DFT results

Calculations on CO adsorbed on Ir(111) precovered with 3.9 C per nm² (1.03 nm² cell) with RPBE//rev-vdW-DF2 (remark: the same calculation in rev-vdW-DF2 missed its lab check on clean surfaces; the search may have missed a lower arrangement of the layer) yield a chemisorption or physisorption energy (negative if bound) of -1.60 eV and an adsorption energy relative to that on the clean surface (positive = destabilized) of 0.20 eV. Calculations on a free-standing 0.52 nm thick (100) film of tetragonal AsNb (No. 109) (3 monolayers, 300 K, transport along [010]) with PBEsol on rescaled r²SCAN geometries (remark: not checked against measurements) yield a width-normalised ballistic conductance for a chemical potential shift of -0.2 eV of 3.90 G₀/nm, a width-normalised ballistic conductance for a chemical potential shift of -0.1 eV of 3.58 G₀/nm, a width-normalised ballistic conductance for a chemical potential shift of +0.1 eV of 2.77 G₀/nm and a width-normalised ballistic conductance for a chemical potential shift of +0.2 eV of 3.00 G₀/nm. Calculations on a single hafnium solute atom on a substitutional site 4.6 Å below the (110) surface of tantalum with r²SCAN+rVV10 on rescaled rev-vdW-DF2 geometries (remark: the same calculation in rev-vdW-DF2 missed its lab check on pure metals) yield an E_sub (Hf replacing Ta, solid Hf and Ta as references) of 0.40 eV. Calculations on a Si atom (bonded to 4 N at 1.71 to 1.84 Å; 3.1 Å from the defect's centre; 6.9 Å into the amorphous Si3N4 from the interface) at an N vacancy (charge -2; spin moment 1 μB; 4.6 Å into the amorphous Si3N4 from the interface) in a stack of SiO2/Si3N4 interface with r²SCAN ΔSCF on HSE06 geometries (remark: atoms' shifts narrowly missed their lab check; one small model of the interface; the mean of any spin-split line; atoms move off their sites; the frozen core made Si's shifts 12% too large in test molecules) yield a Si 2p BE shift vs. the same atom without the defect of -1.31 eV. Calculations on Ni(tmeda)Cl2 adsorbed on Ni/Si-terminated NiSi(010) (axes b < a < c) (tmeda: tetramethylethylenediamine) with detailed balance with unit sticking on r²SCAN+rVV10//rev-vdW-DF2 (remark: the same calculation in rev-vdW-DF2 missed its lab check on binding energies; may be bound too weakly, as this method favours another spin; some starts fell apart, so it may be short-lived) yield a log10 of the desorption rate constant in s⁻¹ at 200 °C of -9.1, a log10 of the desorption rate constant in s⁻¹ at 300 °C of -4.4 and a log10 of the desorption rate constant in s⁻¹ at 400 °C of -1.2. With ωB97M-V//ωB97X-D3(BJ), we obtain for F atom loss from gaseous TiF2(OH)2 to form TiF(OH)2 (remark: not checked against measurements) a bond cleavage energy at 0 K of 5.61 eV. Calculations on a Zn atom (bonded to 5 O at 1.89 to 2.22 Å) in a-InGaZnO (In:Ga:Zn = 2:2:1) (defect-free, melt-quenched sample 6) with r²SCAN with semicore states (remark: such values missed their lab check; a learned potential made the glass; the sign means little, as η is near 1) yield a ⁶⁷Zn C_Q of -31.5 MHz. Calculations on atomic carbon overlayer on the tungsten (110) surface (surface cell area 1.14 nm²) with r²SCAN+rVV10//rev-vdW-DF2 (remark: lies above a mixture of thinner and denser layers in rev-vdW-DF2) yield an average formation energy per adsorbed species at 5.3 per square nanometre, relative to CH4 and H2 in the gas phase of 0.81 eV. Calculations on SiGe (F-43m) with N on 1.56% of the Ge sites (3.7×10²⁰ cm⁻³) (ordered alloy, periodic array of neutral dopants, at the undoped r2SCAN lattice, site symmetry 3m, no spin-orbit coupling) with TASK on r²SCAN geometries (remark: not checked against measurements) yield a change in VBM energy due to doping, with the host atom cores as reference of -0.024 eV, a spectral weight P_Km(k) of the valence band edge state of 94 %, a N contribution to the valence band maximum of 0.7 % and a minority-spin VBM minus majority-spin VBM of -0.011 eV. With LDA, we obtain for perovskite SrTiO3 with 1 Zn for Sr in 8 formula units (stress-free, space group Amm2, pseudocubic axes a ≤ b ≤ c, single domain at 0 K and fixed strain) (remark: the same calculation in r2SCAN+rVV10 missed its lab check; the cell is polar, so this may be a frozen ferroelectric's response; omits the quantum motion that keeps real SrTiO3 non-polar) an average static dielectric constant of 82.2, an a-axis static dielectric constant of 141, a b-axis static dielectric constant of 52.6 and a static relative permittivity along the c axis of 52.6. With PBEsol + Kubo-Greenwood, we obtain for randomly placed interstitial N atoms in hexagonal Ru (No. 194) (6.2 defects per 100 lattice sites, static lattice, directionally averaged) (remark: not checked against measurements) a residual resistivity ρ_0 of 32.3 uOhm cm and a residual resistivity per unit defect concentration of 5.2 μΩ cm per % of sites. With r²SCAN+SOC + Boltzmann transport with a constant relaxation time, we obtain for tetragonal Cu4Nb5Si4 (No. 87) (structure optimized with r2SCAN) (remark: the same calculation in r2SCAN missed its lab check on Hall coefficients for a constant mean free path) an ordinary Hall coefficient R_0 at 295 K in a weak field parallel to a (negative for electron-like carriers) of 0.946 ×10⁻¹⁰ m³/C, an ordinary Hall coefficient R_0 in the low-field limit (T = 295 K, H ∥ c, negative for electrons) of -12.9 ×10⁻¹⁰ m³/C and a direction-averaged ordinary low-field Hall coefficient R_H at 295 K (negative for electrons) of -3.68 ×10⁻¹⁰ m³/C. Calculations on an O atom (bonded to 3 In; 3.48 Å from the defect) at an O vacancy (charge 0; the missing O was bonded to 2 In, 1 Ga and 1 Zn; nearest metals Ga at 1.7 Å, In at 2.0 Å, In at 2.2 Å, Zn at 2.2 Å and Zn at 3.1 Å) in a-InGaZnO (In:Ga:Zn = 2:1:1) with HSE06 on r²SCAN geometries (remark: such values missed their lab check; a learned potential made the glass; it may ionize in a larger cell) yield an oxygen-17 quadrupolar coupling C_Q of 4.28 MHz. Calculations on MoCl5 adsorbed on a full inhibitor layer of diethyl disulfide (bound by Et2S2 → 2 C2H5S*; 2.6 per nm²) on clean Mo(110) (1.54 nm² supercell) with r²SCAN+rVV10 (remark: the adsorbed precursor is ionized, so this holds only at about one per cell) yield a closest Cl···H contact, Cl of the molecule to H of an inhibitor of 2.47 Å, a precursor Mo height above the top non-hydrogen atom of the undisturbed layer of 1.4 Å and a net Bader charge on the adsorbed molecule of -0.89 e. Calculations on alpha-Cl2Mo with rev-vdW-DF2 yield a maximum phonon frequency without non-analytical term correction (NAC) of 371 cm⁻¹, a zero-point energy of 0.040 eV/atom and a vibrational contribution to the molar entropy at 298 K, per mole of formula units of 87.4 J/(mol K). With r²SCAN+rVV10, we obtain for one H2O molecule in methylated silica glass (SiCOH) with three Si atoms for every two methyl groups (simulation cell Si27C18O45H54) (lowest-energy site in one cell, centered 2.63 Å from the nearest atom of the pristine glass, shortest contact H–O 2.05 Å) (remark: not checked against measurements; the glass is a bond-switching model) an E_sol (vs. free gas, < 0 if bound) of -0.54 eV and a zero-point energy (ZPE) contribution to the energy of solution of 0.08 eV. Calculations on initially clean beta-Si3N4(10-10) with 3 O substituted for 2 N at each of 3.0 × 10¹⁴ sites/cm² (1.32 nm² surface cell) with r²SCAN+rVV10 (remark: a rebuilt layer, which a real surface needn't reach; from a provisional projection; this coverage is unstable against its neighbours, or a lower structure was missed) yield a mean ICOHP of the intact Si–N back bonds before modification, for surface Si bonded to 1 O of the added atoms of -7.66 eV and a mean ICOHP of remaining silicon–nitrogen back bonds after the modification at surface Si attached to 1 added O of -8.03 eV. With transition-state theory on r²SCAN+rVV10, we obtain for the reaction Si-O + NH3 → Si-NH2 + H-O of one molecule with one Si-O bond in borophosphosilicate glass (BPSG) with 3 B and 2 P atoms per 14 Si atoms (Si28B6P4O75 cell) (cleavage of one 1.66 Å bond chosen for a low-lying transition state, between an attacked Si bonded to 4 O and a leaving O bonded to 1 P and 1 Si with a bond angle of 123°) (remark: not checked against measurements; the glass is a bond-switching model; other bonds change too; may be several orders of magnitude too high; no tunnelling or back reaction) a base-10 logarithm of the unimolecular rate constant in s⁻¹ for reaction of the pre-reactive complex at 25 °C of 0.2. With ωB97M-V with measured sublimation enthalpies and rev-vdW-DF2's formation energy of the solid, we obtain for the reaction NiCp(NO)(g) + 3 SiH2I2(g) → NiSi2(s) + SiI2(g) + 2 C2H2(g) + CO(g) + NH3(g) + 4 HI(g) (remark: this method missed its lab check) a Δ_rH(298 K) of 2.96 eV. Calculations on the aqueous conversion of [Hf(HPO4)(OH)2(H2O)3] (pentagonal bipyramidal, singlet, ligand bound by 2 phosphoryl O, protonated at phosphoryl O) to [Hf(H2PO4)(OH)3(H2O)2] (octahedral, singlet, ligand bound by 1 phosphoryl O, protonated at phosphoryl O ×2) (balanced by liquid water; ligand, in any protonation state: phosphate) with LC-ωPBE-D3(BJ)/SMD//B3LYP-D4 with no outer waters (remark: not checked against measurements) yield a standard Gibbs energy difference (products − reactants) at 25 °C of -1.7 kJ/mol. Calculations on InMe3 adsorbed on fluorinated rutile TiO2(110), with 5.2 terminal F and 5.2 bridging F per nm² (0.87 intact molecules per nm²) with RPBE-D3//r²SCAN+rVV10 (remark: not checked against measurements; partly dissociated, with a bond stretched by over 18%; the gap nearly closes, so it's sensitive to the cell and method; depends on the slab's thickness; the surface is metastable, as it has a lower form; at best metastable, as a reacted form is lower in r2SCAN+rVV10) yield an E_slab+ads − E_slab − E_ads,free of -1.10 eV. Calculations on bis(cyclopentadienyl)ruthenium adsorbed on a full inhibitor layer of acetic acid (bound by AcOH + OH* → C2H3O2* + H2O; 3.4 per nm²) on a-SiO2 slab with 4.1 surface OH per nm² (1.45 nm² supercell) with transition-state theory on HSE06-D3(BJ)//r²SCAN+rVV10 (remark: not checked against measurements; one patch of a glass that a learned potential made; the slab has a lower form; with estimated vibrations) yield an activation energy for molecular desorption from the Arrhenius equation at 250 °C of 0.58 eV, a log10 k_des (k_des in s⁻¹) for desorption of the intact molecule at 150 °C of 9.3, a log10 k_des (k_des in s⁻¹) for desorption of the intact molecule at 250 °C of 10.7 and a log10 k_des (k_des in s⁻¹) for desorption of the intact molecule at 350 °C of 11.6. Calculations on hexagonal Hg2Na (No. 191) (structure optimized with r2SCAN) with HSE (remark: the lattice has imaginary phonons at 295 K in one or more functionals) yield a Fermi velocity averaged over the Fermi surface of 12.7 ×10⁵ m/s. Calculations on As on Si's site at the extrinsic stacking fault on (111) in cubic Si (No. 227) (defect charge +1, its bulk site taken as zero) with r²SCAN (VASP) (remark: not checked against measurements) yield an E_seg (cubic stacking, 1.2 Å from the fault midplane) of 0.018 eV, a segregation energy in a hexagonally stacked layer 2.0 Å from the fault centre of -0.021 eV, a segregation energy in a hexagonally stacked layer 4.3 Å from the fault centre of -0.017 eV, an E_seg (cubic stacking, 5.1 Å from the fault midplane) of 0.010 eV and an E_seg (cubic stacking, 13.8 Å from the fault midplane) of 0.001 eV. Calculations on N on O's site in amorphous InGaZnO4 (cooled at 3 K/ps) (at an O site originally bonded to Zn at 1.99 Å, In at 2.03 Å, In at 2.05 Å, Fermi level at the conduction band minimum, against ½N2 and ½O2) with HSE06 (relaxed in HSE06) (remark: a learned potential made the glass; not checked against measurements, and a related check on crystals missed; one site in one model) yield a formation energy in charge state +1 of 5.78 eV, a formation energy in charge state 0 of 4.63 eV and a formation energy in charge state -1 of 3.76 eV. With LAK on r²SCAN geometries, we obtain for an O atom (bonded to 1 In and 3 Zn; 2.58 Å from the defect) at an O vacancy holding one H (charge +1; as H on metal; the missing O was bonded to 1 In and 3 Zn; nearest metals Zn at 1.9 Å, Zn at 1.9 Å, Zn at 1.9 Å, In at 2.4 Å and Zn at 3.4 Å) in a-InGaZnO (In:Ga:Zn = 1:1:4) (remark: such values missed their lab check; a learned potential made the glass) an oxygen-17 quadrupolar coupling C_Q of 1.67 MHz. With HSE06 on r²SCAN geometries, we obtain for Tl on In's site at the inversion domain boundary of the type IDB* on (10-10) in hexagonal InN (No. 186) (in the q = 0 charge state) (remark: not checked against measurements) a segregation energy at the site closest to the fault plane (negative = bound) of -0.018 eV. With B2GP-PLYP-D3(BJ)//ωB97X-D3(BJ), we obtain for gaseous MoCp(CO)2(NO) (name: dicarbonyl(cyclopentadienyl)(nitrosyl)molybdenum) (remark: not checked against measurements; the double hybrid and the other functionals disagree; spin-contaminated) a first vertical ionization energy of 8.52 eV and a first adiabatic ionization energy of 8.36 eV. Calculations on interstitial H near the a-HfO2/a-InGa3Zn2O8 interface (host a-HfO2, depth from interface 2: 3.8 Å, bonded neighbors: 1 O at q = +1, 3 Hf at q = -1, Fermi level: VBM of a-InGa3Zn2O8, reservoir: H2 molecules) with r²SCAN (remark: one site in one model; includes a wider rearrangement of the stack; not checked against measurements) yield a defect formation energy in charge state -1 of 3.29 eV. With r²SCAN + T-matrix and Boltzmann transport, we obtain for Sn on In's site in bixbyite In2O3 (Ia-3) (S6-symmetric In site, charge +1, no free-carrier scattering, 1e20 defects/cm³) (remark: this method missed its lab check on dopants that give free carriers; the defect's scattering is probably a little low) a reduction in lattice thermal conductivity at 300 K of 1.5 % and a Δ(1/κ) at 300 K of 1.1 m K/kW. With GGA-PBEsol, we obtain for wurtzite GaN with Dy on 4.17% of the cation sites (stress-free, one quasi-random Ga46Dy2N48 cell, single domain) (remark: not checked against measurements) a piezoelectric tensor component e33 of 0.85 C m⁻², a piezoelectric tensor component e31 of -0.44 C m⁻², a piezoelectric tensor component e15 of -0.30 C m⁻² and a piezoelectric stress constant e31,f of a clamped thin film of -0.68 C m⁻². Calculations on the aqueous cleavage of the Si-C bond of SiF3-CH3 (a cluster model of a low-k organosilicate) by two HF (3 further explicit waters, etchant at 1 mol/L, its parts already together, associative path) with PBE0-D3(BJ)/SMD//B3LYP-D4 (remark: this method missed its lab check) yield a ΔG‡(25 °C, largest rise from reactants or any earlier minimum) of 141.7 kJ/mol and a log₁₀(k_TST/s⁻¹) per bond (25 °C, [preassociated etchant] = 1 M) of -12.0.